[harmonic transition-state theory on RPBE//rev-vdW-DF2] H loss from adsorbed SiH4 to give SiH3* and H* on the Ni/Si termination of NiSi(111) after preadsorption of 8.6 CO/nm², surface cell area 1.16 nm² (remark: the surface itself rearranges; the layer rearranges into a higher form than its reference, and a lower one may exist; the barrier may be too low, as DFT didn't follow the whole path; the reactant is unbound in this method, so this means little): log10 of the forward rate coefficient in s⁻¹ at 200 °C = -6.9, log10 of the forward rate coefficient in s⁻¹ at 300 °C = -3.8, log10 of the forward rate coefficient in s⁻¹ at 400 °C = -1.5